We ran r²SCAN on AgMn2AlO4 [I-42m] (remark: not the ground state) and found that its density is 4.971 g/cm³, its mean distance to the nearest neighbour is 1.913 Å, its lattice constant a is 4.941 Å, its lattice constant c is 8.448 Å and its mean distance from Mn to its 4 nearest neighbours is 2.063 Å. We ran HSE06 on Mn₃FeB₄ [No. 6] (remark: doubtful) and found that its energy of formation is -0.13 eV per atom. When Sr₂MnO₄ [No. 139] (+2.4% (100) biaxial strain, out-of-plane dimension fixed) is calculated with r²SCAN (remark: not the ground state), the net moment is 0.43 μB per atom. When CaPtAgGe₂ [No. 119] is calculated with SevenNet-0 (machine-learned potential) (remark: without LO-TO splitting), the top optical phonon is 209 cm⁻¹. When CaLaYZn [No. 139] is calculated with GGA-PBEsol, the bulk modulus is 33 GPa. We ran HSE06 on RbZnGaBr₆ [No. 149] and found that its energy of formation is -1.18 eV per atom. We ran GGA-PBEsol on GaAl₂As₃ [No. 20] and found that its volume is 22.8 Å³ per atom. When ordered ZnS₀.₂₅Se₀.₂₅Te₀.₅ [No. 38] is calculated with PET-OMat-S (machine-learned potential), the energy of formation is -0.58 eV per atom. We ran r²SCAN on Nb3Au2 [I4/mmm] (+2.4% biaxial strain in the (001) plane) and found that its density of states within about 0.2 eV of the Fermi level is 0.632 states/eV per atom, its energy relative to the unstrained cell is 17.53 meV/atom and its mean in-plane stress, positive in tension is 6.414 GPa. When MgZn₂O₃ [No. 71] is calculated with GGA-PBEsol, the energy of formation is -1.83 eV per atom. We ran WC on TiMoSi₃C₅ [No. 156] (remark: doubtful: it includes the strain energy of another functional's geometry) and found that its energy of formation is 0.03 eV per atom. We ran GGA-PBEsol on FeAu3 [Pmmn] (remark: without LO-TO splitting) and found that its top optical phonon is 179 cm⁻¹.